With PET-OMAD-S+D3(BJ) (machine-learned potential), we obtain for AlBNAs (P6̄m2) (at 3 GPa) a lowest optical phonon at the zone centre (negative if imaginary) of -206.3 cm⁻¹.
Calculations on rhombohedral WS₂ (at 1 GPa) with optB88-vdW yield a lowest optical phonon at the zone centre (negative if imaginary) of 288.5 cm⁻¹.
Calculations on wurtzite CdSe (P63mc) (on the lattice of CdS) with PBE yield a lowest optical phonon at the zone centre (negative if imaginary) of 11.07 cm⁻¹.
Calculations on cubic perovskite CaSnO3 (Pm-3m) with r²SCAN yield a lowest optical phonon at the zone centre (negative if imaginary) of -121.9 cm⁻¹.
With r²SCAN, we obtain for CaAgAs (P-62m) a lowest optical phonon at the zone centre (negative if imaginary) of 75.93 cm⁻¹.
With PET-OMAD-S (machine-learned potential), we obtain for cesium sulfide (CsS₂) (I4/mmm) a lowest optical phonon at the zone centre (negative if imaginary) of 97.34 cm⁻¹.
Calculations on tin lead silicide (Sn₂PbSi) (P3m1) with PBE yield a lowest optical phonon at the zone centre (negative if imaginary) of 27.22 cm⁻¹.
With SevenNet-0 (machine-learned potential), we obtain for TiSe₂O₆ (P2₁/c) (-1.5% biaxial strain in the (100) plane) a lowest optical phonon at the zone centre (negative if imaginary) of 39.33 cm⁻¹.
With PBE, we obtain for ordered Sc₀.₅Ga₀.₂₅Al₀.₂₅N (Cm) a lowest optical phonon at the zone centre (negative if imaginary) of 113.3 cm⁻¹.
Calculations on gallium nitride (GaN) (+1% uniaxial strain along [11-20]) with PET-OMat-S (machine-learned potential) yield a lowest optical phonon at the zone centre (negative if imaginary) of 146.4 cm⁻¹.
With PBE, we obtain for ordered GaP₀.₅Sb₀.₅ (P3m1) (on the lattice of In2PSb) a lowest optical phonon at the zone centre (negative if imaginary) of 57.62 cm⁻¹.
Calculations on ordered Hf₀.₆Zr₀.₄Se₂ (P3̄m1) (+1% biaxial strain in the (0001) plane, other dimensions held) with PBE+D3(BJ) yield a lowest optical phonon at the zone centre (negative if imaginary) of 13.75 cm⁻¹.
Calculations on tantalum nitride (TaN) (P6₃/mmc) with MACE-MPA-0 (machine-learned potential) yield a lowest optical phonon at the zone centre (negative if imaginary) of 107.3 cm⁻¹.
Calculations on WC-type VC (+2% biaxial strain in the (0001) plane) with MACE-MPA-0 (machine-learned potential) yield a lowest optical phonon at the zone centre (negative if imaginary) of 439.0 cm⁻¹.
With LDA, we obtain for wurtzite InAs (P63mc) a lowest optical phonon at the zone centre (negative if imaginary) of 38.65 cm⁻¹.
With PET-MAD-S 1.6 (machine-learned potential), we obtain for Cd2SSe (P3m1) a lowest optical phonon at the zone centre (negative if imaginary) of 29.38 cm⁻¹.